crystal, system, functional, remark, "O 1s binding energy shift in the initial-state approximation, relative to the O mean in the pristine film [eV]", "initial-state contribution to the O 1s binding energy shift, referenced to the same atom with no defect present [eV]"
amorphous InGaZnO4 of low density (5.24 g/cm³), "O atom (bonded to 2 In and 1 Ga; 2.91 Å from the defect) at an O vacancy (charge 0; the missing O was bonded to 2 Ga and 1 Zn; nearest metals Ga at 1.4 Å, Ga at 1.6 Å, Zn at 2.2 Å, Ga at 3.3 Å and In at 3.3 Å)", r2SCAN, not checked against measurements; a learned potential made the glass; with the core hole its sign may differ, -0.23, -0.06